Computed values

DFT (PBEsol) predicts that Al₄SbAsBi₂ (#115) (3/3 SL) has a density ρ of 5.204 g/cm3, an average nearest-neighbour interatomic distance of 2.630 angstrom, a cell length a of 4.348 angstrom, a unit cell dimension c of 36.59 angstrom, an average nearest-neighbor distance around Sb (CN = 4) of 2.668 angstrom and an average nearest-neighbor distance around As (CN = 4) of 2.539 angstrom.

hybrid DFT (HSE06) gives an atomically thin sheet of WSTe (bilayer, 0° twist, S atop Te) (remark: doubtful) an E_vac − E_CBM of 2.9 eV.